formula & symmetry & method & density [g/cc] & energy relative to competing phases [meV/atom] & cohesion energy [eV per atom] & total density of states (TDOS) at E$_F$ [per eV per atom] \\
\hline
BiMnMg & P2$_1$/m, No. 11 & DFT-r2SCAN & 7.06 & 74 & 2.52 & 0.45 \\